DFT results

Crystal	Case	Functional	Remark	Adsorption energy, negative when adsorption is favourable [eV]
2,2,6,6-tetramethyl-3,5-heptanedione (enol) adsorbed on α-cristobalite SiO2(101) with 2.4 OSiMe3 and 2.4 OH per nm²	molecular adsorption, coverage 0.61 nm⁻²	rev-vdW-DF2//r2SCAN+rVV10	not checked against measurements; one of several forms of this termination	-0.72